Compound  Symmetry  Functional  Result
Ir2CoMn  I-4m2, No. 119  r²SCAN  Fermi-level DOS projected onto Mn 3d orbitals (per eV per Mn atom) 0.51; Fermi-level DOS projected onto Co 3d orbitals (per eV per Co atom) 1.30; Fermi-level DOS projected onto Ir 5d orbitals (per eV per Ir atom) 0.90
AcTiO3Cl  C2/m  r²SCAN  distance between the nearest titanium and oxygen atoms 1.87 Å; distance between the nearest actinium and oxygen atoms 2.35 Å; distance between the nearest actinium and chlorine atoms 3.12 Å
Ag3KF6  Cmmm, No. 65  r²SCAN  magnetization M 0.00 Bohr magnetons per atom
CuCaSr2Ba  P4/mmm, No. 123  r²SCAN  V/N 45.0 Å^3/atom
K3YU2O9  P-3m1  r2SCAN shifted to the HSE06 gap  E_onset (direct absorption, α = 1/μm) 4.38 eV; calculated absorption onset relative to the band gap 0.56 eV; E_onset (direct absorption, α = 10/μm) 4.44 eV; coefficient of direct absorption for 589 nm light 0.00 per μm; limiting efficiency of a 0.5-micrometre-thick solar cell based on the direct absorption spectrum 0.0 %
Ti2Te2S  P21/m, No. 11  r²SCAN  volume dependence of the magnetic moment, ∂ln m/∂ln V 2.96; bulk modulus 45.2 GPa
PdIrRu  P3m1, No. 156  r²SCAN  interband ε_2 at 0.5 eV 200; interband ε_2 at 0.75 eV 126; interband ε_2 at 1 eV 85; interband ε_2 at 1.25 eV 69; interband ε_2 at 1.5 eV 54; interband ε_2 at 2 eV 35
NaCsSiS3  P-1, No. 2  r2SCAN+rVV10  mean Cs Bader volume 38.1 Å3; mean Na Bader volume 10.0 Å3; mean Si Bader volume 5.9 Å3; mean S Bader volume 36.6 Å3
NpCe2K3Se6  C2/m, No. 12  r2SCAN+rVV10  E above hull 0.0 meV/atom; cohesive energy (E_coh) 4.67 eV/atom; ρ_calc 4.97 g/cm^3; formation enthalpy with spin-orbit coupling -1.937 eV/atom
PaSe2S  P21/m, No. 11  r2SCAN+rVV10  magnetization M 0.07 Bohr magnetons per atom
Fe15Cr2Sm2  R-3m, No. 166  r²SCAN  11 component of the elastic stiffness tensor in Voigt notation 218 GPa; 12 component of the elastic stiffness tensor in Voigt notation 73.4 GPa; 13 component of the elastic stiffness tensor in Voigt notation 101 GPa; 33 component of the elastic stiffness tensor in Voigt notation 221 GPa; 44 component of the elastic stiffness tensor in Voigt notation 73.1 GPa; 14 component of the elastic stiffness tensor in Voigt notation -1.4 GPa
Mn2TaZr  P4/mmm, No. 123  r²SCAN  Fermi-level DOS projected onto Zr 4d orbitals (per eV per Zr atom) 0.23; Fermi-level DOS projected onto Ta 5d orbitals (per eV per Ta atom) 0.18; Fermi-level DOS projected onto Mn 3d orbitals (per eV per Mn atom) 0.71
BaSrAu  P3m1  r2SCAN+rVV10  unscreened plasma frequency 3.00 eV; rms Fermi velocity ⟨v_F²⟩^(1/2) 3.76 ×10⁵ m/s; bulk resistivity × electron mean free path 22.2 ×10⁻¹⁶ Ω m²; lowest free-carrier plasma energy 2.78 eV; maximum Drude plasma frequency 3.40 eV; ρλ product along the best axis 18.1 ×10⁻¹⁶ Ω m²
ZnAu3Mg4  P4/mmm, No. 123  r²SCAN  V/N 17.4 Å^3/atom
SnSb4O12  I4/mmm, No. 139  r²SCAN  distance between the nearest antimony and oxygen atoms 1.93 Å; distance between the nearest tin and oxygen atoms 2.23 Å
CuRhY2  Amm2, No. 38  r²SCAN  unscreened plasma frequency 4.22 eV; rms Fermi velocity ⟨v_F²⟩^(1/2) 4.54 ×10⁵ m/s; bulk resistivity × electron mean free path 13.3 ×10⁻¹⁶ Ω m²; lowest free-carrier plasma energy 3.42 eV; maximum Drude plasma frequency 4.86 eV; ρλ product along the best axis 10.3 ×10⁻¹⁶ Ω m²